With GFN1-xTB (tight binding), we obtain for InGa₃P₂As₂ [P4̄m2] a volume per atom of 23.8 Å3/atom.
Calculations on BaSrCu₂Si₄ [C2/m] (2 + 2 superlattice) with DFT (r2SCAN) yield a near-Fermi-level density of states (DOS, window half-width ≈ 0.4 eV) of 0.363 states/eV per atom.
With DFT (r2SCAN), we obtain for MoWCoNi [P4/nmm] (1 + 1 superlattice) (remark: doubtful) a volume per atom of 13.1 Å3/atom.
Calculations on ZrTiTa₂Co₂ [Cmme] (2 + 2 superlattice) with MACE-MPA-0 (machine-learned potential) yield a polycrystalline shear modulus in the Voigt-Reuss-Hill approximation of 47.51 GPa, an isotropic Young's modulus in the Voigt–Reuss–Hill (VRH) scheme of 130.7 GPa, a Poisson's ratio (Hill) of 0.376, a longitudinal sound velocity v_l (polycrystalline) of 4.710 km/s, a polycrystalline transverse sound velocity of 2.103 km/s and a Debye temperature derived from elastic moduli of 280.6 K.